Computed values

Task: estimate the PBEsol result for an Au substitutional on Ag in Nb-Pt-Ag compound Nb6PtAg in Pm-3 (sublattice concentration 1/4).
Answer: substitutional energy -1.13 eV

Q: What does r2SCAN give for the rhodium platinum nickel germanide RhPtNi2Ge2 in P4mm?
A: The E_f is -0.42 eV per atom.